Compound, Symmetry, Case, Theory, Result
YAlSe3, #14, "gap: HSE06, wavelength: 589, thickness: 500", r2SCAN with independent particles and HSE06's gap, polarization-dependent absorption edge shift 0.09 eV; α at λ = 589 nm 0.00 per μm; theoretical maximum solar cell efficiency for a film 500 nm thick 5.7 %; IPA optical dielectric constant 5.69
Mn3Ge5Br16, Cm, "gap: HSE06, wavelength: 589, thickness: 500", r2SCAN with independent particles and HSE06's gap, polarization-dependent absorption edge shift 0.06 eV; α at λ = 589 nm 0.00 per μm; theoretical maximum solar cell efficiency for a film 500 nm thick 0.2 %; IPA optical dielectric constant 4.46; Vd 14.5
BaSiN2, #64, "gap: HSE06, wavelength: 589, thickness: 500", r2SCAN with independent particles and HSE06's gap, polarization-dependent absorption edge shift 0.09 eV; α at λ = 589 nm 0.00 per μm; theoretical maximum solar cell efficiency for a film 500 nm thick 0.0 %; IPA optical dielectric constant 4.67; Vd 26.4
stannite CuZn2GaSe4, -, "gap: HSE06, wavelength: 589, thickness: 500", r2SCAN with independent particles and HSE06's gap, polarization-dependent absorption edge shift 0.08 eV; α at λ = 589 nm 3.60 per μm; theoretical maximum solar cell efficiency for a film 500 nm thick 25.0 %; IPA optical dielectric constant 6.80
barium indate, #46, "gap: G0W0, wavelength: 589, thickness: 500", r2SCAN with independent particles and G0W0's gap, polarization-dependent absorption edge shift 0.16 eV; α at λ = 589 nm 0.00 per μm; theoretical maximum solar cell efficiency for a film 500 nm thick 1.4 %; IPA optical dielectric constant 3.81
trirutile magnesium antimonate, -, "gap: HSE06, wavelength: 589, thickness: 500", r2SCAN with independent particles and HSE06's gap, polarization-dependent absorption edge shift 0.88 eV; α at λ = 589 nm 0.00 per μm; theoretical maximum solar cell efficiency for a film 500 nm thick 0.1 %; IPA optical dielectric constant 3.54; Vd 38.7
CuGa3P2Se2, P-4m2, "gap: HSE06, wavelength: 589, thickness: 500", r2SCAN with independent particles and HSE06's gap, polarization-dependent absorption edge shift 0.31 eV; α at λ = 589 nm 3.34 per μm; theoretical maximum solar cell efficiency for a film 500 nm thick 27.0 %; IPA optical dielectric constant 8.33
ZrCuSiAs-type LaZnAsO, P4/nmm, "gap: HSE06, wavelength: 589, thickness: 500", r2SCAN with independent particles and HSE06's gap, polarization-dependent absorption edge shift 0.59 eV; α at λ = 589 nm 0.03 per μm; theoretical maximum solar cell efficiency for a film 500 nm thick 5.9 %; IPA optical dielectric constant 8.66